We ran DFT-r2SCAN on V(La)[0] in InLaO (P4/nmm, no. 129) (μ_La at the La-rich limit) and found that its ΔE_f is 5.11 eV.
When a neutral W vacancy in TlTaWO6 (Ima2) (W-rich) is calculated with r²SCAN+rVV10, the ΔE_f is 13.86 eV.
We ran DFT-r2SCAN on a neutral O vacancy in NbVO5 (Pnma) (O-rich) and found that its ΔE_f is 3.67 eV.
We ran r²SCAN+rVV10 on V(Ag)[0] in GaZnAgS3 (Cm, no. 8) (μ_Ag at the Ag-rich limit) and found that its ΔE_f is 0.78 eV.
We ran r²SCAN+rVV10 on V(Au)[0] in HfAu3Te4 (P-43m, no. 215) (μ_Au at the Au-rich limit) and found that its ΔE_f is 0.97 eV.
When a neutral O vacancy in Ruddlesden-Popper Sr2HfO4 (I4/mmm) (O-rich) is calculated with DFT-r2SCAN, the ΔE_f is 6.38 eV.
When V(La)[0] in AlAuLa (Pnma, no. 62) (μ_La at the La-rich limit) is calculated with DFT-r2SCAN, the ΔE_f is 2.49 eV.
We ran DFT-r2SCAN on V(Ga)[0] in GaNaCs2P2 (Ibam, no. 72) (μ_Ga at the Ga-rich limit) and found that its ΔE_f is 3.77 eV.
When V(Te)[0] in AlCuTeSe (I212121, no. 24) (μ_Te at the Te-rich limit) is calculated with r²SCAN+rVV10, the ΔE_f is 2.84 eV.
When V(Ta)[0] in TaInMg2O6 (R3, no. 146) (μ_Ta at the Ta-rich limit) is calculated with DFT-r2SCAN, the ΔE_f is 16.13 eV.
When V(N)[0] in ZrLa4N4 (R-3m, no. 166) (μ_N at the N-rich limit) is calculated with DFT-r2SCAN, the ΔE_f is 3.36 eV.
When V(O)[0] in TaMnO4 (P-1, no. 2) (μ_O at the O-rich limit) is calculated with r²SCANh, the ΔE_f is 3.61 eV.